Calculated properties

Calculations on Mg2PtZn6 (C2/m) with r²SCAN (remark: elastically unstable) yield a C$_{11}$ of 98.1 GPa, a C$_{12}$ of 72.3 GPa, a C$_{13}$ of 89.1 GPa, a C$_{22}$ of 169 GPa, a C$_{23}$ of 42.1 GPa and a C$_{33}$ of 144 GPa.
Calculations on Sc$_{2}$TaIr$_{5}$B$_{2}$ (P4/mbm) with r²SCAN yield a N_3d(E$_{F}$) of Sc in states/(eV·Sc atom) of 0.18, a N_5d(E$_{F}$) of Ta in states/(eV·Ta atom) of 0.36, a N_5d(E$_{F}$) of Ir in states/(eV·Ir atom) of 0.25 and a N_2p(E$_{F}$) of B in states/(eV·B atom) of 0.13.
With r²SCAN, we obtain for TiPd3Pt6 (P21/m) an average Bader volume of Ti of 8.5 Å³, an average Bader volume of Pd of 14.3 Å³ and an average Bader volume of Pt of 16.7 Å³.
Calculations on Li2Sr5Cl12 (C2/m) with r2SCAN+rVV10 yield an average electron effective mass of 0.48 mₑ.
With r2SCAN+U, we obtain for Ni$_{2}$PuO$_{6}$ (Pnnm) a number of electrons in occupied 3d states per Ni atom of 8.1, a centroid of the occupied Ni 3d PDOS (E$_{F}$ = 0) of -3.39 eV, a number of electrons in occupied 6d states per Pu atom of 1.6, a centroid of the occupied Pu 6d PDOS (E$_{F}$ = 0) of -4.51 eV, a number of electrons in occupied 5f states per Pu atom of 4.7 and a centroid of the occupied Pu 5f PDOS (E$_{F}$ = 0) of -2.36 eV.
With r²SCAN, we obtain for LuFe$_{2}$B$_{2}$ (I4/mmm) a ρλ product along the least favorable axis of 14.2 ×10⁻¹⁶ Ω m² and a spin polarisation of the current of 56 %.
With r²SCAN, we obtain for K$_{4}$Er(P$_{3}$O$_{9}$)$_{2}$Cl·3H$_{2}$O (P6$_{3}$/m) a modulus of elasticity in shear of 16.5 GPa, a Young's modulus E of 41.3 GPa, a Poisson's coefficient ν of 0.25, a density ρ of 2.88 g/cm³, a bulk modulus of 23.4 GPa and an elastic anisotropy index Aᵁ of 1.5.
Calculations on Fr$_{2}$Rb$_{2}$OAt$_{2}$ (I4/mmm) with r2SCAN+rVV10 yield a number of electrons in occupied 4p states per Rb atom of 6.0, a band center ε_4p − E$_{VBM}$ of occupied Rb states of -11.47 eV, a number of electrons in occupied 2p states per O atom of 5.4, a band center ε_2p − E$_{VBM}$ of occupied O states of -0.32 eV, a number of electrons in occupied 6p states per At atom of 5.7 and a band center ε_6p − E$_{VBM}$ of occupied At states of -2.98 eV.
Calculations on PbVO(PO4) (P-1) with r2SCAN+U yield an electron eff. mass (17° off the (100) normal) of 4.0 mₑ, an effective electron mass at 14° to the [011] direction of 9.0 mₑ and an effective electron mass at 12° to the [01−1] direction of 37 mₑ.
With r2SCAN+rVV10, we obtain for HoPSe$_{4}$ (P-1) an in-plane electron effective mass of 0.57 mₑ, an electron density-of-states effective mass of 1.3 mₑ, an effective DOS N$_{c}$ (T = 300 K) of 3.5e+19 cm⁻³, an energy offset of the second conduction band from the first of 0.59 eV, an effective hole mass of 1.5 mₑ and a hole eff. mass (in-plane) of 1.4 mₑ.
With r²SCAN, we obtain for La$_{3}$Y$_{13}$O$_{24}$ (C2) a hole effective mass along b of 3.5 mₑ, a hole effective mass at 13 degrees from the crystallographic a direction of 3.7 mₑ and a m$_{h}$ at 13° to the (001) plane normal of 8.3 mₑ.
With r²SCAN, we obtain for FeNiCu (Imm2) an unscreened free-carrier plasma energy ħω_p of 6.88 eV, a minimum Drude plasma frequency over polarization directions of 6.40 eV, a lowest plasmon energy of 11.65 eV, a plasmonic quality factor −ε$_{1}$/ε$_{2}$ at 633 nm of 0.14, a solar absorptance at zero transmittance of 34 % and a daylight transmittance of a 10 nm film of 18 %.
With r²SCAN, we obtain for SrAuScSe$_{3}$ (Cmcm) a cell volume per atom of 24 Å^3/atom.
With r²SCAN, we obtain for Sc$_{5}$Sn$_{3}$Si (P6$_{3}$/mcm) a principal EFG component V$_{zz}$ at the Sn site of 10.2 ×10²¹ V/m², an EFG asymmetry parameter η at the Sn site of 0.94, a principal EFG component V$_{zz}$ at the Si site of 4.81 ×10²¹ V/m² and an EFG asymmetry parameter η at the Si site of 0.02.
Calculations on UIr2Ge2 (P4/nmm) with r²SCAN yield a net magnetization of 0.0 μ_B/atom.
With r²SCAN, we obtain for La$_{2}$ZnAl (P4/mmm) an ε$_{2}$ at 0.5 eV excluding the intraband (Drude) term of 33, an ε$_{2}$ at 0.75 eV excluding the intraband (Drude) term of 23, an ε$_{2}$ at 1 eV excluding the intraband (Drude) term of 32, an ε$_{2}$ at 1.25 eV excluding the intraband (Drude) term of 43, an ε$_{2}$ at 1.5 eV excluding the intraband (Drude) term of 34 and an ε$_{2}$ at 2 eV excluding the intraband (Drude) term of 22.